Calculated properties

NbMoO5(OH) (space group P2_1) by r2SCAN meta-GGA => electronic dielectric permittivity εel (r2SCAN meta-GGA) 4.94
SrGa3Ge (space group I4mm) by r2SCAN meta-GGA => V/N 21.5 Å³/atom
Tl3SbO4 (space group P63) by G₀W₀@r2SCAN (with r2SCAN's spin-orbit coupling added) => computed direct QP gap (G₀W₀+SOC) 4.13 eV, computed Eg,dir − Eg (G0W0+SOC) 0.21 eV
Hf2PdH2 (space group I4/mmm), element: H by PET-MAD, harmonic (on a structure that the potential relaxed and DFT didn't) => minimum optical mode frequency at Γ from a machine-learning force field (MLFF, imaginary modes negative) 87 cm-1, highest Γ-point phonon frequency without LO-TO splitting (machine-learning potential) 1111 cm-1, lowest vibrational wavenumber among modes that double the unit cell (machine-learned force field, negative when imaginary) 35 cm-1, wavenumber of the largest imaginary mode from a machine-learned force field (written as negative, 0 if absent) 0 cm-1, highest phonon wavenumber calculated with a machine-learning force field 1133 cm-1, ⟨ωph⟩ (ML potential) 477 cm-1
BeAs (space group Cmcm) by r2SCAN meta-GGA => net magnetic moment μ 0.00 μB per atom
L12 LaPd3 (space group Pm-3m) by r2SCAN meta-GGA => intrinsic resistivity at 300 K 7.8 uOhm cm
HgPt4S5 (space group C2/c) by r2SCAN+rVV10 => crystallographic density Dx 9.91 g/cc, energy relative to the most stable decomposition products 22 meV/atom, cohesive energy 4.51 eV atom⁻¹
K2Se3 (space group Cmc2_1), start: r²SCAN by GW (G₀W₀@r2SCAN) => computed bandgap energy 2.08 eV
LiTlHgTe2 (space group I-4m2) by r2SCAN+rVV10 => crystallographic density Dx 7.55 g/cc, energy relative to the most stable decomposition products 23 meV/atom, cohesive energy 2.45 eV atom⁻¹
NiPtCuAl (space group P4/nmm) by DFT (PBEsol) => intrinsic resistivity at 300 K 5.9 uOhm cm
tetragonal GeP by anisotropic Eliashberg theory in PBEsol => critical temperature within the anisotropic Migdal–Eliashberg formalism 0.1 K
CsIn(CO3)2 (space group R-3) by HSE06 hybrid DFT (remark: without LO-TO splitting) => highest-frequency Γ mode without LO–TO splitting 1452 cm-1
LiMgPd2Sb2 (space group I-42d) by r2SCAN meta-GGA => E_f -0.61 eV atom⁻¹
K4HgSb2 (space group R-3m) by r2SCAN+rVV10 => net magnetic moment μ 0.00 μB per atom
LiBeSb (space group F-43m) by a calculation of masses (PBEsol's bands fitted to HSE06's, with spin-orbit coupling) => assured HSE06 electron DOS effective mass 1.74 m0
CsAs4O6Cl (space group P6/mmm) by G₀W₀@r2SCAN => computed difference between the direct and fundamental G0W0 band gaps without excitonic effects 0.08 eV
AlIrTa2O8 (space group Imm2) by a learned potential, quasi-harmonic to first order, on a structure that the potential relaxed and DFT didn't => αc (300 K, MLIP) 7.0 ×10⁻⁶ K⁻¹
Lu2O3 (space group R-3c) by r2SCAN meta-GGA => net magnetic moment μ 0.00 μB per atom
NaAlS2 (space group C2/c) by r2SCAN, of the electrons alone, at long wavelengths => optical birefringence 0.048, optical index n 1.974
CuRhTe2 (space group P-3m1) by r2SCAN+rVV10 => computed bandgap energy 0.00 eV
BaAgH (space group Cmcm), compare: mixture by DFT-LDA => computed Kohn–Sham gap in the local-density approximation (LDA) 0.00 eV
CaIn2Te4 (space group I422) by HSE06 hybrid DFT => computed bandgap energy 1.37 eV
LaICl2 (space group P2_1/m) by r2SCAN+rVV10 => crystallographic density Dx 4.74 g/cc, energy relative to the most stable decomposition products -8 meV/atom, cohesive energy 4.59 eV atom⁻¹
(NO2)H3F4 (space group P1) by rev-vdW-DF2 => computed minimum direct energy gap 3.51 eV